crystal  space group  case  theory  strain perpendicular to the (0001) plane [%]
Mo1 Re1 S2 Te2  P3m1  -1% biaxial strain in the (0001) plane  PBE+D3(BJ)  0.618
Ag1 Al1 O8 Pt3  R3m  -2% biaxial strain in the (0001) plane  PBEsol  2.263
In3GaO6  R3  -0.8% biaxial strain in the (0001) plane  PBEsol  0.799
Ge1 Hg1 O3  R32  -3% biaxial strain in the (0001) plane  PBEsol  2.846
ordered In0.25Ga0.75Te  P3m1  +1% biaxial strain in the (0001) plane  PBE+D3(BJ)  -0.732
Zn2SSe  P3m1  +1.5% biaxial strain in the (0001) plane  PBE  -0.849
Se2 Te5 Zn7  R3m  -1.6% biaxial strain in the (0001) plane  PBE  0.951
ordered Sc0.75Ga0.25N  R-3m  -1.2% biaxial strain in the (0001) plane  PBEsol  0.570
hexagonal perovskite RbNiCl3  -  -2.25% biaxial strain in the (0001) plane  PBE  0.640
Al2 Bi1 La1 O6  R32  -3% biaxial strain in the (0001) plane  PBE  1.600
Mg2ZnO3  P-3m1  +2.4% biaxial strain in the (0001) plane  LDA  -1.352
C1 Si3  P3m1  -1.2% biaxial strain in the (0001) plane  r2SCAN  0.424